{"compound": "bare cubic TaN(100), distorted", "system": "surface Ta atom (bonded to H and 5 N; 0.6 Å below the adsorbate-free surface's top heavy atom; one of 3 alike) beside reacted SiH3Cl (split into SiH2 (on N and Ta), H (on Ta) and Cl (on Ta)), coverage 0.65 per nm²", "method": "RPBE ΔSCF on r2SCAN+rVV10 geometries", "remark": "its lab check passed, but had no case like this; the thin slab distorts; the surface is metastable, as it has a lower form; the slab is probably too thin, so it may be 0.4 eV off; its calibration, in a metal, may not carry over; other products may be lower", "Ta 4f7/2 core-level binding energy relative to EF (calibrated against one experimental peak) [eV]": 23.60}
{"compound": "bare Ta(110)", "system": "surface Ta atom (bonded to H and 10 Ta; level with the adsorbate-free surface's top heavy atom; one of 2 alike) beside the adsorbed product of the step BH3 → BH2* + H*, coverage 0.81 per nm²", "method": "RPBE ΔSCF on r2SCAN+rVV10 geometries", "remark": "its lab check passed, but had no case like this; the product may have lower forms", "Ta 4f7/2 core-level binding energy relative to EF (calibrated against one experimental peak) [eV]": 21.87, "ΔEB(Ta 4f7/2) relative to the substrate line [eV]": 0.31}